DFT (r2SCAN) predicts that a neutral vacant F site (VF) in Bi1 F6 Rb1 (R-3) (24-atom supercell, elemental reference states) has an energy of formation of 2.6 eV.

DFT (PBEsol) predicts that a neutral Zn vacancy in RhZnSb (F-43m) (24-atom cell, from the pure elements) has an energy of formation of 1.0 eV.

DFT (PBEsol) gives a neutral vacant Zn site (VZn) in Rh3 Zn1 (I4/mmm) (Zn-rich environment, 32 atoms per supercell) an energy of formation of 2.6 eV.

DFT (PBEsol) predicts that a neutral Ag-on-Al antisite (AgAl) (site 1 of 2) in Ag1 Al2 Li1 Se4 (I-4) (32-atom supercell, elemental reference states) has an energy of formation of 3.6 eV.

DFT (r2SCAN) predicts that a neutral vacant As site (VAs) (8-fold site) in As3 Ca6 O2 (I4/mmm) (33-atom supercell, elemental reference states) has an energy of formation of 1.3 eV.

TM gives a neutral Cu-on-Sn antisite (CuSn) in Ag2 Cu1 Sn1 (P4/mmm) (32-atom supercell, elemental reference states) (remark: doubtful: it includes the strain energy of another functional's geometry) an energy of formation of 0.8 eV.

DFT (r2SCAN) gives a neutral vacant Mo site (Va(Mo)) in Mo2 V1 (I4/mmm) (Mo-rich environment, 27 atoms per supercell) an energy of formation of 4.1 eV.

hybrid DFT (HSE06) predicts that a neutral Al-on-Ta antisite in TaIrCoAl (P4mm) (32-atom cell, from the pure elements) (remark: doubtful: it includes the strain energy of another functional's geometry) has an energy of formation of 0.2 eV.

DFT (PBEsol) gives a neutral vacant Cu site (VCu) in Cu1 Mn1 Zn6 (P4/mmm) (32-atom supercell, elemental reference states) an energy of formation of 0.7 eV.

r²SCAN+D3(BJ) predicts that a neutral Se-on-Te antisite (SeTe) in a sheet of Hf3 S2 Se1 Te3 (36-atom supercell, elemental reference states) has an energy of formation of -0.9 eV.

MACE-MPA-0 (machine-learned potential) gives a neutral Hf vacancy in HfSe (P63/mmc) (36-atom cell, Se-rich) an energy of formation of -1.8 eV.

PET-MAD-S 1.6 (machine-learned potential) predicts that a neutral vacant Ba site (VBa) (14-fold site) in Ba6 N1 Pd1 (C2/m) (32-atom supercell, elemental reference states) has an energy of formation of 1.0 eV.